DFT results

r2SCAN ΔSCF predicts that As on Si's site next to Ge on Si's site in alpha-quartz SiO2 [P3221] (charge -1, atom: Ge with 4 O at 1.72 to 1.75 Å, part of the defect) (remark: such values missed their lab check) has a Ge 2p binding energy minus that of germanium substituting for silicon in charge state 0 of -1.16 eV, an initial-state component of the Ge 2p XPS chemical shift, referenced to germanium substituting for silicon in the 0 charge state of -1.03 eV and a final-state relaxation contribution to the Ge 2p BE shift (reference: Ge on the Si sublattice at charge 0) of -0.13 eV.
r2SCAN+rVV10 gives the reaction N-AlMeCl* + NH3 → N-AlCl(NH2)* + CH4 (co-reactant's ligand exchange; following N-H* + AlMe2Cl → N-AlMeCl* + CH4; the grafted Al is bonded to one N and one NH2 of the surface) on AlN(10-10) with full NH2 coverage of the surface Al sites and full H coverage of the surface N sites (one per site) (A = 0.93 nm² per surface cell) (remark: this method missed its lab check on barriers) a transition-state energy relative to the adsorbed state of 1.60 eV, a transition state energy with respect to the isolated reactants of 1.15 eV, a reverse reaction barrier relative to the adsorbed product state of 2.46 eV and an energetic span δE, max(E_j − E_i) with state j after state i, desorption included of 1.60 eV.